Computed values

compound; symmetry; system; functional; remark; result
purple plague (AuAl2); Fm-3m; Ga_Au, chemical-potential range limited by precipitation of the pure elements or by vacancies forming spontaneously, without other compounds as competing phases; optB86b-vdW on r2SCAN geometries; not checked against measurements; "dissolution energy of Ga from bulk Ga (Au-rich) 1.41 eV; dissolution energy of Ga from bulk Ga (Al-rich) 0.09 eV"
ZrC; Fm-3m; Ta on Zr's site; RPBE on r2SCAN geometries; not checked against measurements; defect formation energy of dissolved Ta, chemical potentials fixed by bulk Ta and bulk Zr 0.17 eV
pentatitanium trisilicide (Ti5Si3); P63/mcm; Cr_Ti, most stable of the symmetry-inequivalent sites; PBEsol on r2SCAN geometries; not checked against measurements; defect formation energy of dissolved Cr, chemical potentials fixed by bulk Cr and bulk Ti 0.44 eV
Ta4N3; I4/mmm; interstitial Nb, vacancy-ordered rock-salt structure; r2SCAN; "not checked against measurements; the ideal crystal is unstable in this method"; solution energy of Nb relative to bulk Nb 8.93 eV
titanium disilicide (TiSi2); Cmcm; one S atom captured by the Ti monovacancy, S coordination: 8 Si, incl. E_f(V_Ti) vs. elemental Ti, S source: S2 gas; PBEsol on rescaled r2SCAN geometries; not checked against measurements; "solution energy E_sol excluding zero-point energy 3.58 eV; zero-point-corrected dissolution energy (zero-point term from r²SCAN) 3.60 eV"
tungsten disilicide (WSi2); I4/mmm; Os_i; PBEsol on r2SCAN geometries; "not checked against measurements; may not be converged with the cell's size"; solution energy of Os relative to bulk Os 6.45 eV
ruthenium monosilicide (RuSi); Pm-3m; Be_Ru, chemical-potential range limited by precipitation of the pure elements or by vacancies forming spontaneously, without other compounds as competing phases; RPBE on r2SCAN geometries; not checked against measurements; "dissolution energy of Be from bulk Be (Ru-rich) 1.96 eV; dissolution energy of Be from bulk Be (Si-rich) 1.49 eV"
amorphous GeS2; -; one NH3 molecule, at one cell's lowest site, centred 2.07 Å from the nearest atom of the undisturbed glass, closest contact N to Ge 1.98 Å; rev-vdW-DF2 on r2SCAN+rVV10 geometries; "not checked against measurements; a learned potential made the glass; bonds of the glass change"; solution energy (relative to the free gas, negative if bound) -1.13 eV
rhenium (Re); P63/mmc; Be_Re; r2SCAN; not checked against measurements; solution energy of Be relative to bulk Be 0.66 eV
titanium monosilicide (TiSi); Pnma; Ru_i; optB86b-vdW on r2SCAN geometries; not checked against measurements; solution energy of Ru relative to bulk Ru 3.41 eV
interstitial W in amorphous Al3O3N; -; charge q = +2, E_F − E_VBM = E_g/2, mean of the per-cell minimum-energy sites; DD-PBE0 on r2SCAN geometries; "not checked against measurements; a learned potential made the glass; the glass settled further in some cells"; solution energy relative to a free W atom -3.31 eV
iridium monosilicide (IrSi); Pnma; Re_Si; r2SCAN; not checked against measurements; defect formation energy of dissolved Re, chemical potentials fixed by bulk Re and bulk Si 3.15 eV
tantalum (Ta); P42/mnm; C at a vacancy trap site, the lowest of the inequivalent Ta sites, C next to 7 Ta, host Ta displaced off the lattice sites, including the vacancy's formation, C taken from CH4 with release of H2; PBEsol on rescaled r2SCAN geometries; not checked against measurements; "solution energy E_sol excluding zero-point energy 3.24 eV; zero-point-corrected dissolution energy (zero-point term from r²SCAN) 2.68 eV"
nickel monosilicide (NiSi); Pnma; C_i, preferred site, C from CH4 with H2 evolution; r2SCAN+rVV10 on rescaled r2SCAN geometries; not checked against measurements; "solution energy E_sol excluding zero-point energy 4.39 eV; zero-point-corrected dissolution energy (zero-point term from r²SCAN) 3.84 eV"
interstitial Au in amorphous Si2N2O; -; charge q = +1, E_F − E_VBM = E_g/2, mean of the per-cell minimum-energy sites; r2SCAN+rVV10 on r2SCAN geometries; "not checked against measurements; a learned potential made the glass"; "solution energy referenced to bulk Au 2.57 eV; solution energy relative to a free Au atom -1.25 eV"
trimolybdenum silicide (Mo3Si); Pm-3n; Zn_Mo; r2SCAN; not checked against measurements; defect formation energy of dissolved Zn, chemical potentials fixed by bulk Zn and bulk Mo 1.92 eV
C1 N1 Ti2; I41/amd; Ir_i, ordered alloy; r2SCAN; not checked against measurements; solution energy of Ir relative to bulk Ir 9.65 eV
Ti2N; P42/mnm; Cl trapped at a vacancy of Ti, Cl next to 5 Ti and 4 N, including the vacancy's formation, Cl taken from Cl2 gas, removed Ti referred to the pure element; PBEsol on rescaled r2SCAN geometries; not checked against measurements; "solution energy E_sol excluding zero-point energy 2.94 eV; zero-point-corrected dissolution energy (zero-point term from r²SCAN) 2.98 eV"
tantalum diboride (TaB2); P6/mmm; Hf_Ta; r2SCAN; "not checked against measurements; the ideal crystal is unstable in this method"; defect formation energy of dissolved Hf, chemical potentials fixed by bulk Hf and bulk Ta -1.23 eV
interstitial Sn in amorphous LaAlO3; -; charge q = +4, E_F − E_VBM = E_g/2, mean of the per-cell minimum-energy sites; HSE06 on r2SCAN geometries; "not checked against measurements; a learned potential made the glass"; solution energy relative to a free Sn atom -1.81 eV
Al1 Ir1; Pm-3m; Cr_Al; RPBE on r2SCAN geometries; not checked against measurements; defect formation energy of dissolved Cr, chemical potentials fixed by bulk Cr and bulk Al 1.61 eV
interstitial Co in amorphous MgSiO3; -; total cell charge 0, mean over cells of the lowest-energy site; r2SCAN; "not checked against measurements; a learned potential made the glass; the glass settled further in some cells"; "solution energy referenced to bulk Co 2.96 eV; solution energy relative to a free Co atom -1.67 eV"
interstitial Ga in a-SiOₓ with stoichiometry parameter x = 1.75; -; total cell charge 0, mean over cells of the lowest-energy site; HSE06 on r2SCAN geometries; "not checked against measurements; the glass is a bond-switching model"; solution energy relative to a free Ga atom -0.33 eV
palladium silicide (Pd2Si); P-62m; Fe_Si, lowest-energy inequivalent site, rich limits bounded by the elemental phases or spontaneous vacancy formation, competing compounds not considered; PBEsol on r2SCAN geometries; not checked against measurements; "dissolution energy of Fe from bulk Fe (Pd-rich) 0.25 eV; dissolution energy of Fe from bulk Fe (Si-rich) 2.55 eV"
trinickel silicide (Ni3Si); Pm-3m; Y_Si; optB86b-vdW on r2SCAN geometries; not checked against measurements; defect formation energy of dissolved Y, chemical potentials fixed by bulk Y and bulk Si 1.77 eV
tantalum carbide (TaC); Fm-3m; Pd_C; optB86b-vdW on r2SCAN geometries; not checked against measurements; defect formation energy of dissolved Pd, carbon chemical potential from diamond, Pd from its bulk 3.91 eV
interstitial Au in amorphous HfSiO4; -; total cell charge 0, mean over cells of the lowest-energy site; r2SCAN; "not checked against measurements; a learned potential made the glass"; "solution energy referenced to bulk Au 2.46 eV; solution energy relative to a free Au atom -0.97 eV"
interstitial Ga in amorphous W64B20N16; -; optimized from starting points in the largest free-volume pockets, avg. over sites; r2SCAN; "not checked against measurements; a learned potential made the glass; the glass settled further at some sites"; solution energy referenced to bulk Ga 0.57 eV
interstitial Pd in amorphous ZrB2; -; optimized from starting points in the largest free-volume pockets, avg. over sites; r2SCAN; "not checked against measurements; a learned potential made the glass"; solution energy referenced to bulk Pd -0.38 eV
ZrSi2; Cmcm; Ar trapped at a vacancy of Si, the lowest of the inequivalent Si sites, Ar next to 12 Si and 4 Zr, including the vacancy's formation, Ar taken from Ar gas, removed Si referred to the pure element; PBEsol on rescaled r2SCAN geometries; not checked against measurements; "solution energy E_sol excluding zero-point energy 5.59 eV; zero-point-corrected dissolution energy (zero-point term from r²SCAN) 5.62 eV"
Al3 Ni2; P-3m1; Mo_Al, lowest-energy inequivalent site, rich limits bounded by the elemental phases or spontaneous vacancy formation, competing compounds not considered; RPBE on r2SCAN geometries; not checked against measurements; "dissolution energy of Mo from bulk Mo (Ni-rich) 1.26 eV; dissolution energy of Mo from bulk Mo (Al-rich) 2.25 eV"
V2N; P-31m; Bi on V's site, rich limits set by the pure elements or spontaneous vacancies, ignoring other compounds; PBEsol on r2SCAN geometries; not checked against measurements; "dissolution energy of Bi from bulk Bi (V-rich) 6.51 eV; dissolution energy of Bi from bulk Bi (N-rich) 4.82 eV"